Calculated properties

Within ωB97M-V/C-PCM//B3LYP-D4, the aqueous cleavage of the Si-H bond of Si(GeH3)2(SiH3)-H (a cluster model of SiGe) by water (3 further explicit waters, in pure water, associative path) (remark: this method missed its lab check) is found to have a Gibbs energy barrier at 25 °C (largest rise from the reactants or any minimum reached first) of 150.9 kJ/mol and a log10 of the Eyring rate per bond in s⁻¹ (25 °C, in pure water) of -13.6.